Calculated properties

Within PBEsol ΔSCF on HSE06 geometries, an Al atom (bonded to 1 H at 1.76 Å and 4 N at 1.93 to 2.00 Å; bonded to the added H; 1.6 Å into the Al0.25Ga0.75N from the interface at the Ga face (0001) of GaN) at interstitial H (charge -1; 2.3 Å into the Al0.25Ga0.75N from the interface at the Ga face (0001) of GaN) in a stack of epitaxial Al0.25Ga0.75N constrained to the in-plane lattice of its GaN(0001) substrate (remark: atoms' shifts narrowly missed their lab check; one small model of the interface; the alloy is an ordered stand-in; the frozen core made Al's shifts 12% off in test molecules) is found to have an Al 2p XPS peak shift towards higher binding energy from the mean peak position inside defect-free Al0.25Ga0.75N of -0.57 eV, an initial-state term of the Al 2p XPS chemical shift, measured from the mean peak position within the Al0.25Ga0.75N layer of the defect-free model of -0.47 eV and an Al 2p core-level shift due to final-state screening, measured from the interior average of the Al0.25Ga0.75N with the defect absent of -0.10 eV.
Within PBEsol ΔSCF on r2SCAN geometries, a pair made of substitutional carbon on the oxygen site and substitutional zirconium on the aluminum site in α-Al2O3 (charge -1, atom: Al with 1 C at 1.86 Å and 5 O at 1.88 to 2.06 Å, 1.9 Å from the defect) (remark: such values missed their lab check, which had only other elements) is found to have a binding-energy shift of the Al 2p photoemission peak from its position in the defect-free material of -1.52 eV.
Within HSE06 ΔSCF on r2SCAN geometries, a pair made of substitutional oxygen on the nitrogen site and substitutional yttrium on the aluminum site in AlN (charge -1, atom: Al with 1 O at 1.76 Å and 3 N at 1.86 to 1.91 Å, 1.8 Å from the defect) (remark: such values missed their lab check, which had only other elements) is found to have a binding-energy shift of the Al 2p photoemission peak from its position in the defect-free material of -0.26 eV.
A pair made of substitutional aluminum on the boron site and a boron antisite on the nitrogen site in hexagonal BN (at the measured lattice, charge 0, atom: Al with 3 N at 1.80 to 2.08 Å and 1 B at 2.09 Å, part of the defect) was studied in PBEsol ΔSCF on r2SCAN geometries (remark: such values missed their lab check, which had only other elements), where its Al 2p XPS chemical shift vs. Al on the B site (q = 0) equals 0.43 eV.